Relaxed structures from a DFT study of these cases:
- an O vacancy with 2 N in place of 2 O beside it near the interface of orthorhombic Hf0.5Zr0.5O2(100) on amorphous Al2O3
- an O vacancy near the interface of orthorhombic Hf0.5Zr0.5O2(100) on amorphous Al2O3

They can include metastable forms and reference structures, such as a clean host or a free molecule. Learned potentials proposed many of the starting structures, and made any amorphous part.

A periodic cell (Al54Hf25N2O178Zr25, charge +3, net moment 1 μB), relaxed in HSE06:
284
Lattice="11.3069 0 0 0.0483 11.343 0 0 0 24.4208" pbc="T T T"
O 6.224 1.577 0.127
O 7.118 3.972 0.09
O 3.622 8.174 0.081
O 4.494 10.769 0.08
O 1.416 3.4 0.189
O 4.699 4.487 0.248
O 7.476 8.728 0.151
O 8.663 6.115 0.258
O 8.925 2.169 0.449
O 10.07 10.116 0.383
O 1.812 11.004 0.526
O 11.164 6.496 0.568
Zr 6.424 11.071 0.929
Zr 1.911 1.641 1.142
Zr 4.146 6.389 1.05
Zr 8.858 4.248 1.191
Zr 11.097 8.381 1.23
Hf 1.085 5.063 1.435
Hf 3.247 9.728 1.436
Hf 5.536 3.027 1.471
Hf 7.544 7.227 1.522
Hf 9.863 0.634 1.55
O 3.78 1.822 1.825
O 8.161 10.965 1.979
O 10.646 4.057 2.11
O 1.533 8.619 2.082
O 5.916 6.208 2.263
O 9.457 7.932 2.433
O 0.408 1.153 2.506
O 2.803 5.649 2.532
O 5.08 10.214 2.457
O 7.297 3.415 2.59
O 6.05 1.216 2.732
O 3.854 8.003 2.71
O 1.625 3.406 2.806
O 8.353 5.672 2.827
O 10.571 10.283 2.845
O 0.394 6.391 3.141
O 7.107 8.563 3.121
O 2.646 10.954 3.106
O 9.384 1.791 3.209
O 4.88 3.952 3.227
Zr 4.333 0.643 3.704
Zr 8.8 9.671 3.693
Zr 11.14 2.902 3.782
Zr 2.11 7.431 3.771
Zr 6.58 5.128 3.86
Hf 7.544 1.847 4.082
Hf 3.074 4.091 4.113
Hf 9.883 6.375 4.067
Hf 5.319 8.66 4.059
Hf 0.804 10.911 4.078
O 3.19 2.031 4.649
O 7.729 11.125 4.646
O 10.015 4.35 4.694
O 5.458 6.631 4.721
O 0.956 8.875 4.664
O 0.149 1.29 5.138
O 2.42 5.833 5.142
O 9.218 8.111 5.094
O 4.691 10.398 5.109
O 6.932 3.543 5.218
O 3.541 8.134 5.345
O 5.81 1.303 5.413
O 1.312 3.556 5.423
O 8.092 5.838 5.388
O 10.36 10.385 5.416
O 8.85 2.051 5.83
O 11.129 6.591 5.824
O 6.616 8.872 5.805
O 2.092 11.112 5.812
O 4.347 4.304 5.857
Zr 1.96 1.795 6.385
Zr 8.735 4.096 6.394
Zr 4.236 6.372 6.37
Zr 11.002 8.647 6.362
Zr 6.508 10.898 6.37
Hf 9.979 0.634 6.691
Hf 0.949 5.154 6.705
Hf 7.759 7.432 6.686
Hf 3.261 9.713 6.688
Hf 5.489 2.881 6.764
O 3.765 1.758 7.337
O 10.564 4.026 7.318
O 6.083 6.284 7.271
O 1.519 8.623 7.337
O 8.318 10.859 7.317
O 2.718 5.689 7.735
O 0.446 1.14 7.75
O 7.272 3.406 7.815
O 9.524 7.965 7.761
O 5.03 10.221 7.78
O 3.917 7.952 7.913
O 8.437 5.688 7.987
O 10.681 10.194 8.006
O 6.102 1.165 8.114
O 1.592 3.41 8.075
O 7.192 8.561 8.446
O 2.677 10.858 8.44
O 9.4 1.764 8.489
O 4.904 4.049 8.491
O 0.371 6.337 8.467
Zr 2.126 7.412 8.921
Zr 11.073 2.9 9.024
Zr 6.628 5.169 8.99
Zr 8.887 9.718 8.998
Zr 4.331 0.588 9.053
Hf 3.078 4.099 9.323
Hf 9.864 6.386 9.323
Hf 5.377 8.615 9.303
Hf 0.806 10.946 9.271
Hf 7.599 1.851 9.426
O 5.438 6.584 9.833
O 3.361 2.115 10.013
O 10.034 4.365 9.989
O 7.742 11.141 9.985
O 1.179 8.973 10.162
O 2.41 5.802 10.283
O 0.184 1.296 10.351
O 6.915 3.582 10.432
O 3.542 8.054 10.425
O 9.273 8.118 10.415
O 4.739 10.318 10.49
O 8.095 5.834 10.56
O 10.313 10.45 10.571
O 1.357 3.574 10.748
O 5.839 1.289 10.849
O 2.167 11.225 10.945
O 8.902 2.049 11.143
O 6.7 8.822 11.057
O 4.301 4.349 11.21
O 11.138 6.661 11.171
Zr 1.925 1.742 11.523
Zr 4.159 6.412 11.552
Zr 10.969 8.765 11.631
Zr 6.581 10.755 11.624
Zr 8.712 4.119 11.671
Hf 2.91 9.501 11.696
Hf 0.935 5.215 11.904
Hf 7.856 7.329 11.946
Hf 5.392 2.912 11.974
Hf 10.071 0.654 12.15
O 5.992 6.461 12.402
O 10.592 4.17 12.617
O 2.48 6.099 12.81
O 1.455 8.521 12.838
O 8.407 10.759 12.786
O 0.468 1.641 12.928
O 3.615 1.925 12.851
N 4.248 8.348 12.928
O 7.098 3.197 12.969
O 11.127 10.357 13.011
O 8.352 5.637 13.138
O 9.578 8.075 13.125
O 5.562 0.095 13.395
O 2.776 10.631 13.525
O 7.208 8.376 13.731
O 9.508 2 13.804
Al 11.059 2.992 13.893
Al 5.707 7.5 13.852
O 1.5 3.834 14.01
Al 8.623 9.476 14.092
Al 3.865 0.4 14.247
Al 3.006 2.951 14.241
Al 2.088 7.223 14.239
N 3.919 7.81 14.159
Al 1.212 9.986 14.158
Al 7.983 2.627 14.345
O 4.437 3.913 14.254
O 0.33 6.378 14.495
Al 10.191 7.372 14.729
Al 7.75 5.613 14.804
Al 6.387 0.057 14.969
O 6.035 6.106 14.977
O 2.715 1.51 15.178
Al 4.455 5.295 15.303
O 7.1 1.585 15.378
O 8.188 4.013 15.418
O 1.502 8.558 15.35
O 10.004 9.056 15.352
O 7.705 10.302 15.396
O 10.912 3.766 15.531
Al 0.981 4.974 15.47
O 2.696 5.83 15.482
O 0.683 11.035 15.528
O 8.902 6.634 15.67
O 4.865 0.114 15.773
Al 1.862 0.624 16.536
Al 11.01 9.965 16.531
Al 9.521 3.8 16.61
O 2.851 10.345 16.796
Al 2.172 8.784 17
Al 7.386 1.889 17.107
O 4.43 5.019 17.057
Al 8.202 10.165 17.08
O 9.141 2.186 17.242
O 1.118 5.177 17.285
O 9.794 10.838 17.445
Al 4.311 11.112 17.435
O 6.865 6.25 17.525
Al 2.842 5.734 17.569
Al 8.696 6.762 17.564
O 7.896 8.523 17.591
O 7.244 0.22 17.747
O 0.575 1.227 17.697
O 6.487 3.165 17.715
O 5.265 9.373 17.685
O 9.515 5.062 17.774
O 2.963 7.471 17.83
O 0.653 9.225 17.837
O 3.029 1.131 17.85
Al 5.944 4.755 17.945
Al 6.257 7.92 17.857
O 10.294 7.279 18.135
Al 10.207 1.095 18.231
Al 11.206 5.76 18.498
O 5.004 0.035 19.084
Al 1.739 1.2 19.126
Al 11.263 8.326 19.256
O 3.106 5.461 19.391
Al 6.989 0.092 19.497
O 0.995 6.905 19.464
O 5.567 7.673 19.5
Al 5.008 9.436 19.5
O 10.223 2.142 19.721
O 1.671 2.923 19.747
O 5.85 4.895 19.704
Al 2.715 7.281 19.819
O 8.149 6.63 19.862
O 3.288 9.115 19.911
O 8.822 0.191 19.994
O 10.774 4.785 19.974
O 0.536 11.213 19.977
O 9.832 8.879 20.228
O 6.803 1.635 20.299
O 4.44 2.824 20.34
O 8.101 3.698 20.333
Al 3.063 3.936 20.272
Al 4.444 1.061 20.429
Al 0.084 3.218 20.441
Al 9.066 5.117 20.389
Al 6.416 6.407 20.352
O 6.522 10.009 20.351
O 2.767 0.537 20.457
Al 8.628 1.982 20.612
Al 6.253 3.358 20.571
Al 2.05 10.256 20.724
Al 10.287 10.592 20.677
O 0.875 8.908 20.933
Al 8.942 7.687 21.282
O 3.009 7.177 21.766
O 5.005 0.279 21.94
O 9.234 5.989 21.89
O 2.521 4.312 21.964
O 0.229 2.764 22.142
O 6.31 6.248 22.082
O 7.727 8.677 22.092
Al 6.328 10.278 22.094
O 6.259 3.484 22.348
O 8.773 2.09 22.382
Al 0.279 8.16 22.416
O 2.769 10.125 22.404
O 10.329 10.597 22.419
O 0.462 6.399 22.489
O 5.279 8.886 22.521
Al 2.116 5.915 22.667
Al 3.574 8.574 22.77
Al 1.807 2.989 22.937
O 9.887 8.057 22.963
Al 3.652 0.146 23.101
Al 6.547 7.778 23.128
O 2.743 1.604 23.395
Al 10.206 2.485 23.43
Al 6.046 4.96 23.437
Al 8.834 9.601 23.437
O 7.433 10.88 23.37
Al 7.371 2.471 23.478
Al 10.119 6.021 23.464
O 0.827 8.974 23.845
Al 0.253 10.712 23.822
O 10.091 4.222 23.874
O 11.145 1.125 24.268
O 2.427 5.836 24.39
O 5.954 6.668 24.364

A periodic cell (Al54Hf25N2O178Zr25, charge +2), relaxed in HSE06:
284
Lattice="11.3069 0 0 0.0483 11.343 0 0 0 24.4208" pbc="T T T"
O 6.21 1.577 0.123
O 7.13 3.963 0.086
O 3.634 8.155 0.096
O 7.527 8.677 0.134
O 4.513 10.74 0.092
O 1.425 3.384 0.198
O 4.708 4.477 0.251
O 8.675 6.091 0.267
O 10.084 10.094 0.384
O 8.935 2.153 0.466
O 1.836 10.991 0.517
O 11.176 6.486 0.565
Zr 6.42 11.095 0.977
Zr 4.158 6.376 1.071
Zr 1.921 1.629 1.16
Zr 8.864 4.226 1.212
Zr 11.107 8.365 1.253
Hf 1.093 5.053 1.448
Hf 5.539 3.026 1.483
Hf 7.559 7.208 1.539
Hf 3.261 9.713 1.46
Hf 9.873 0.616 1.562
O 3.79 1.809 1.823
O 8.172 10.944 1.977
O 10.659 4.045 2.111
O 1.55 8.603 2.082
O 5.928 6.181 2.263
O 9.465 7.916 2.44
O 0.419 1.135 2.509
O 2.81 5.636 2.539
O 5.09 10.207 2.474
O 7.304 3.401 2.587
O 6.061 1.2 2.719
O 3.865 7.993 2.729
O 1.633 3.391 2.807
O 8.36 5.658 2.838
O 10.581 10.265 2.846
O 0.4 6.386 3.135
O 7.113 8.546 3.127
O 2.655 10.942 3.113
O 9.396 1.778 3.208
O 4.883 3.937 3.232
Zr 4.347 0.628 3.73
Zr 8.815 9.653 3.718
Zr 11.153 2.888 3.797
Zr 2.119 7.418 3.793
Zr 6.584 5.122 3.885
Hf 7.559 1.835 4.09
Hf 3.078 4.077 4.129
Hf 9.893 6.36 4.088
Hf 5.333 8.641 4.095
Hf 0.813 10.89 4.096
O 3.192 2.014 4.647
O 7.729 11.11 4.638
O 10.019 4.333 4.687
O 5.457 6.614 4.726
O 0.956 8.856 4.653
O 0.157 1.274 5.138
O 2.422 5.821 5.144
O 9.221 8.094 5.1
O 4.696 10.384 5.128
O 6.94 3.528 5.204
O 5.808 1.293 5.38
O 1.321 3.538 5.421
O 8.1 5.823 5.401
O 3.56 8.118 5.378
O 10.369 10.365 5.409
O 8.852 2.03 5.823
O 11.133 6.572 5.825
O 6.622 8.855 5.819
O 2.095 11.084 5.831
O 4.353 4.298 5.852
Zr 1.955 1.777 6.407
Zr 8.752 4.08 6.414
Zr 4.224 6.361 6.412
Zr 11.012 8.628 6.383
Zr 6.51 10.894 6.384
Hf 9.989 0.614 6.706
Hf 5.493 2.871 6.748
Hf 0.964 5.138 6.726
Hf 7.757 7.412 6.717
Hf 3.26 9.688 6.735
O 3.779 1.723 7.323
O 10.582 3.994 7.309
O 6.073 6.266 7.27
O 1.539 8.573 7.294
O 8.323 10.821 7.298
O 0.459 1.111 7.744
O 2.732 5.659 7.734
O 7.262 3.409 7.775
O 9.525 7.952 7.764
O 5.049 10.2 7.815
O 6.139 1.145 8.031
O 8.438 5.674 7.997
O 3.898 7.953 7.995
O 10.666 10.194 7.99
O 1.609 3.383 8.065
O 9.411 1.767 8.466
O 4.902 3.987 8.5
O 0.381 6.281 8.46
O 7.171 8.523 8.481
O 2.694 10.817 8.488
Zr 4.379 0.58 9.034
Zr 11.101 2.87 9.044
Zr 6.617 5.164 9.013
Zr 2.106 7.386 8.99
Zr 8.885 9.7 9.013
Hf 9.883 6.37 9.346
Hf 0.822 10.848 9.283
Hf 7.604 1.88 9.378
Hf 3.088 4.016 9.361
Hf 5.368 8.589 9.385
O 5.38 6.561 9.833
O 0.925 8.818 9.911
O 7.742 11.166 9.931
O 3.241 1.982 9.979
O 10.033 4.346 9.974
O 0.175 1.221 10.321
O 2.438 5.737 10.274
O 7.007 3.599 10.353
O 9.276 8.113 10.41
O 8.081 5.869 10.557
O 3.499 8.074 10.617
O 4.733 10.34 10.568
O 10.293 10.442 10.581
O 5.789 1.348 10.692
O 1.327 3.492 10.738
O 8.861 2.026 11.134
O 6.722 8.87 11.087
O 2.04 10.954 11.112
O 4.363 4.263 11.233
O 11.123 6.617 11.176
Zr 1.885 1.574 11.54
Zr 8.633 4.131 11.646
Zr 4.116 6.32 11.611
Zr 11.016 8.763 11.598
Zr 6.609 10.855 11.584
Hf 0.881 5.107 11.901
Hf 7.905 7.381 11.948
Hf 10.014 0.643 12.123
Hf 5.296 2.734 12.129
Hf 3.244 9.526 12.057
O 5.953 6.702 12.341
O 10.492 4.155 12.599
O 8.42 10.709 12.706
O 3.431 2.048 12.775
O 2.412 6.068 12.767
O 1.416 8.594 12.788
O 0.395 1.631 12.921
O 7.055 3.268 12.95
O 8.268 5.659 13.12
O 9.655 8.075 13.108
O 10.991 10.369 13.089
O 5.894 0.583 13.201
N 3.836 7.909 13.481
N 4.706 9.203 13.641
O 2.616 10.735 13.744
O 9.435 2.017 13.835
O 1.418 3.933 13.845
Al 5.723 7.661 13.815
O 7.374 8.27 13.828
Al 11.002 2.998 13.865
Al 2.063 7.262 14.09
Al 8.676 9.522 14.063
Al 2.92 2.965 14.207
O 4.413 3.897 14.214
Al 1.052 10.014 14.165
Al 7.931 2.724 14.344
O 0.32 6.385 14.471
Al 10.206 7.393 14.707
Al 6.384 0.26 14.845
Al 7.686 5.731 14.782
O 5.917 6.239 14.948
Al 3.881 10.32 14.874
Al 4.433 5.264 15.273
O 1.455 8.526 15.284
O 7.709 10.449 15.302
O 7.03 1.745 15.434
O 8.124 4.117 15.429
Al 0.99 4.966 15.394
O 2.73 5.901 15.409
O 10.018 9.079 15.381
O 10.887 3.782 15.502
O 2.311 2.16 15.557
O 8.918 6.655 15.658
O 0.713 11.034 15.652
O 4.926 0.052 15.773
O 3.292 9.816 16.432
Al 1.566 0.986 16.512
Al 9.496 3.841 16.575
Al 11 9.962 16.604
Al 2.154 8.632 16.931
O 4.435 4.996 17.034
Al 8.171 10.213 16.992
Al 7.334 1.941 17.143
O 1.131 5.185 17.228
O 9.078 2.254 17.282
Al 4.322 10.94 17.436
O 6.89 6.249 17.518
Al 8.743 6.787 17.509
O 7.928 8.549 17.529
O 9.768 10.852 17.456
Al 2.848 5.677 17.562
O 7.24 0.251 17.736
O 2.745 0.556 17.793
O 0.419 1.377 17.802
O 9.538 5.092 17.759
O 0.746 9.236 17.844
O 5.368 9.376 17.783
O 6.428 3.159 17.851
O 2.967 7.404 17.86
Al 6.33 7.914 17.904
Al 5.932 4.777 17.965
O 10.339 7.312 18.095
Al 10.06 1.123 18.302
Al 11.22 5.754 18.457
O 4.987 0.077 19.064
Al 1.625 1.051 19.169
Al 11.302 8.319 19.266
O 3.088 5.394 19.384
Al 6.962 0.109 19.474
O 1 6.876 19.459
O 5.625 7.66 19.539
Al 5.046 9.395 19.569
O 5.829 4.917 19.726
O 10.194 2.149 19.801
O 1.683 2.83 19.75
Al 2.721 7.229 19.818
O 8.836 0.205 19.932
O 10.8 4.767 19.941
O 8.181 6.629 19.866
O 3.318 9.076 19.914
O 0.528 11.145 19.99
O 9.857 8.867 20.221
O 6.811 1.626 20.334
O 4.437 2.792 20.326
O 8.089 3.713 20.341
Al 3.047 3.879 20.275
Al 0.102 3.205 20.444
Al 9.096 5.108 20.375
Al 6.462 6.39 20.386
O 6.523 10.048 20.378
O 2.756 0.493 20.468
Al 4.426 1.034 20.457
Al 8.607 1.999 20.649
Al 6.242 3.355 20.551
Al 2.083 10.196 20.748
Al 10.259 10.581 20.677
O 0.912 8.853 20.942
Al 8.972 7.674 21.292
O 3.039 7.136 21.769
O 9.272 5.967 21.883
O 4.993 0.264 21.963
O 2.518 4.277 21.962
O 0.229 2.753 22.15
O 6.366 6.234 22.108
O 7.747 8.671 22.078
Al 6.332 10.283 22.127
O 6.245 3.481 22.339
O 8.76 2.079 22.406
Al 0.302 8.125 22.431
O 2.796 10.08 22.416
O 10.323 10.591 22.415
O 0.485 6.368 22.495
O 5.303 8.862 22.518
Al 2.136 5.881 22.677
Al 3.603 8.533 22.788
Al 1.802 2.965 22.95
O 9.904 8.04 22.95
Al 3.645 0.116 23.135
Al 6.585 7.767 23.143
O 2.744 1.583 23.392
Al 10.204 2.468 23.447
Al 6.054 4.953 23.448
Al 8.842 9.583 23.449
O 7.44 10.862 23.397
Al 7.352 2.47 23.479
Al 10.129 5.994 23.475
O 0.834 8.961 23.848
Al 0.257 10.695 23.829
O 10.098 4.202 23.882
O 11.15 1.106 24.268
O 2.441 5.816 24.396
O 5.952 6.664 24.369

A periodic cell (Al54Hf25N2O178Zr25, charge +1, net moment 1 μB), relaxed in HSE06:
284
Lattice="11.3069 0 0 0.0483 11.343 0 0 0 24.4208" pbc="T T T"
O 6.214 1.583 0.128
O 7.103 3.962 0.104
O 3.62 8.171 0.114
O 7.518 8.671 0.099
O 4.483 10.763 0.098
O 1.384 3.391 0.185
O 4.695 4.483 0.243
O 8.627 6.103 0.173
O 10.064 10.073 0.384
O 8.934 2.179 0.462
O 11.132 6.454 0.522
O 1.805 10.992 0.517
Zr 6.404 11.097 0.955
Zr 1.908 1.636 1.145
Zr 4.144 6.378 1.054
Zr 8.867 4.258 1.156
Zr 11.092 8.315 1.22
Hf 1.074 5.063 1.424
Hf 9.856 0.619 1.548
Hf 5.537 3.038 1.478
Hf 7.546 7.215 1.498
Hf 3.237 9.727 1.458
O 3.774 1.822 1.819
O 8.149 10.956 1.965
O 10.644 4.04 2.08
O 1.527 8.607 2.068
O 5.921 6.193 2.24
O 9.443 7.929 2.417
O 0.402 1.148 2.494
O 2.791 5.649 2.529
O 5.073 10.219 2.471
O 7.302 3.416 2.591
O 6.044 1.221 2.734
O 3.846 8.005 2.728
O 1.619 3.405 2.799
O 8.36 5.674 2.795
O 10.547 10.3 2.859
O 0.374 6.411 3.099
O 7.093 8.555 3.096
O 2.637 10.958 3.111
O 9.382 1.778 3.206
O 4.876 3.96 3.224
Zr 4.331 0.641 3.725
Zr 8.787 9.665 3.695
Zr 11.134 2.9 3.78
Zr 2.102 7.433 3.777
Zr 6.586 5.132 3.86
Hf 7.549 1.854 4.091
Hf 3.067 4.093 4.117
Hf 9.876 6.378 4.069
Hf 5.319 8.656 4.074
Hf 0.79 10.91 4.089
O 3.19 2.032 4.642
O 0.945 8.876 4.64
O 7.721 11.122 4.63
O 10.008 4.352 4.671
O 5.449 6.624 4.708
O 0.147 1.295 5.13
O 2.413 5.837 5.128
O 9.212 8.114 5.084
O 4.688 10.398 5.116
O 6.926 3.55 5.21
O 5.82 1.302 5.42
O 1.312 3.556 5.412
O 8.095 5.843 5.379
O 3.549 8.135 5.361
O 10.37 10.387 5.427
O 8.847 2.053 5.824
O 11.129 6.593 5.801
O 6.62 8.871 5.797
O 2.089 11.108 5.825
O 4.34 4.305 5.852
Zr 1.952 1.799 6.401
Zr 8.735 4.098 6.412
Zr 4.227 6.374 6.393
Zr 11.004 8.647 6.375
Zr 6.515 10.896 6.384
Hf 9.983 0.637 6.711
Hf 0.949 5.157 6.711
Hf 7.76 7.432 6.706
Hf 3.256 9.71 6.711
Hf 5.485 2.888 6.773
O 3.772 1.73 7.319
O 10.569 4.008 7.301
O 6.078 6.288 7.26
O 1.528 8.614 7.279
O 8.315 10.858 7.3
O 0.454 1.131 7.74
O 2.72 5.681 7.713
O 7.264 3.427 7.795
O 9.525 7.971 7.754
O 5.04 10.228 7.793
O 8.437 5.699 7.988
O 3.9 7.969 7.952
O 10.655 10.223 8.008
O 6.107 1.188 8.139
O 1.602 3.405 8.054
O 0.367 6.307 8.44
O 7.177 8.569 8.449
O 9.4 1.79 8.481
O 4.896 4.045 8.486
O 2.691 10.831 8.497
Zr 11.098 2.886 9.037
Zr 6.62 5.184 9.014
Zr 2.101 7.423 8.966
Zr 8.889 9.719 9.03
Zr 4.354 0.584 9.064
Hf 3.074 4.095 9.336
Hf 9.88 6.4 9.349
Hf 5.367 8.627 9.342
Hf 0.816 10.851 9.3
Hf 7.617 1.87 9.451
O 5.407 6.618 9.816
O 0.906 8.83 9.907
O 7.778 11.175 9.945
O 3.305 2.049 9.97
O 10.054 4.367 9.985
O 2.417 5.803 10.243
O 0.197 1.241 10.314
O 6.958 3.603 10.396
O 9.266 8.133 10.414
O 8.091 5.854 10.542
O 3.484 8.145 10.534
O 4.762 10.359 10.553
O 10.322 10.452 10.624
O 1.34 3.528 10.714
O 5.854 1.325 10.967
O 6.701 8.871 11.057
O 2.066 10.988 11.142
O 8.923 2.045 11.16
O 4.333 4.363 11.172
O 11.107 6.63 11.185
Zr 1.914 1.62 11.499
Zr 4.126 6.45 11.595
Zr 11.039 8.77 11.637
Zr 8.667 4.134 11.653
Zr 6.649 10.797 11.658
Hf 0.86 5.119 11.902
Hf 7.873 7.361 11.956
Hf 5.277 2.947 12.111
Hf 3.313 9.544 12.057
Hf 10.096 0.65 12.176
O 6.001 6.613 12.355
O 10.51 4.127 12.632
O 3.483 2.004 12.727
O 2.416 6.01 12.727
O 1.506 8.602 12.745
O 8.479 10.77 12.759
O 0.48 1.664 12.937
O 7.105 3.205 12.959
O 8.352 5.654 13.12
O 9.654 8.084 13.129
O 11.134 10.376 13.111
N 3.98 7.951 13.253
O 5.698 10.907 13.446
O 7.325 8.341 13.715
O 9.529 1.966 13.878
Al 11.045 3.01 13.941
O 1.432 3.91 13.896
Al 5.69 7.59 13.921
O 2.942 10.508 13.871
Al 2.255 7.248 14.019
O 4.438 3.792 14.109
Al 8.704 9.491 14.073
Al 2.919 2.879 14.18
Al 1.242 9.96 14.186
Al 7.997 2.639 14.337
O 0.344 6.392 14.452
Al 10.198 7.334 14.733
Al 7.744 5.627 14.778
O 5.992 5.982 14.839
Al 6.394 0.042 14.96
Al 4.168 10.03 15.099
Al 4.488 5.129 15.219
O 7.034 1.615 15.321
O 2.824 5.869 15.32
O 1.668 8.462 15.254
O 8.159 4.026 15.41
Al 1.021 5.009 15.386
O 10.098 9.019 15.386
O 7.845 10.402 15.361
O 2.341 2.088 15.537
N 5.397 8.601 15.463
O 10.867 3.872 15.585
O 0.809 10.979 15.642
O 8.919 6.585 15.718
O 4.996 0.022 15.969
Al 1.645 0.927 16.541
O 3.242 9.914 16.605
Al 11.056 9.94 16.577
Al 9.432 3.894 16.676
O 4.441 4.851 16.966
Al 2.226 8.593 16.957
Al 7.341 1.901 17.059
Al 6.158 8.126 17.115
Al 8.27 10.219 17.053
O 9.094 2.227 17.244
O 1.218 5.245 17.212
O 7.896 8.564 17.439
Al 2.959 5.648 17.531
O 6.667 6.408 17.463
O 9.861 10.834 17.473
Al 4.326 10.989 17.592
O 7.308 0.244 17.733
O 6.479 3.182 17.691
Al 8.582 6.819 17.697
O 0.446 1.371 17.782
O 3.141 7.367 17.785
O 0.735 9.119 17.798
O 2.772 0.636 17.885
Al 5.965 4.791 17.891
O 9.043 5.021 17.975
O 5.363 9.408 18.019
Al 10.088 1.127 18.282
O 10.346 7.118 18.27
Al 0.244 5.837 18.592
O 5.066 0.342 19.04
Al 1.625 1.078 19.197
O 3.131 5.334 19.337
Al 0.052 8.314 19.308
Al 6.875 0.129 19.452
O 1.243 6.991 19.48
O 5.887 4.858 19.656
O 8.009 6.747 19.729
Al 5.037 9.175 19.7
O 10.208 2.142 19.784
O 1.692 2.836 19.766
O 10.884 4.74 19.793
Al 3.075 7.23 19.796
O 8.83 0.195 19.936
O 5.025 7.432 19.891
O 3.256 9.178 19.895
Al 9.074 5.118 19.977
O 0.525 11.165 19.985
O 9.836 8.879 20.144
O 8.128 3.702 20.338
Al 3.064 3.87 20.28
Al 6.33 6.384 20.337
O 6.84 1.629 20.375
O 4.458 2.826 20.402
Al 0.102 3.206 20.429
O 6.437 10.051 20.388
O 2.746 0.53 20.53
Al 4.418 1.075 20.484
Al 8.619 1.984 20.639
Al 6.29 3.354 20.564
Al 10.251 10.569 20.659
Al 2.059 10.222 20.762
O 0.828 8.923 20.975
Al 8.916 7.673 21.155
O 9.339 5.977 21.587
O 3.043 7.161 21.818
O 4.982 0.299 21.994
O 2.512 4.293 21.96
O 7.746 8.68 22.037
O 0.223 2.762 22.137
O 6.417 6.217 22.081
Al 6.302 10.319 22.134
O 6.269 3.491 22.35
O 8.757 2.046 22.405
Al 0.269 8.11 22.419
O 2.773 10.087 22.437
O 10.278 10.555 22.41
O 0.473 6.355 22.458
O 5.294 8.884 22.534
Al 2.128 5.9 22.662
Al 3.593 8.547 22.808
Al 1.792 2.982 22.939
O 9.868 7.978 22.915
Al 3.617 0.132 23.13
Al 6.586 7.761 23.096
Al 10.066 5.997 23.308
O 2.723 1.6 23.413
Al 10.192 2.47 23.419
Al 6.061 4.965 23.435
Al 8.833 9.565 23.408
O 7.422 10.861 23.404
Al 7.357 2.473 23.472
O 10.035 4.219 23.797
O 0.802 8.942 23.841
Al 0.224 10.677 23.824
O 11.121 1.093 24.245
O 5.92 6.676 24.334
O 2.421 5.825 24.389
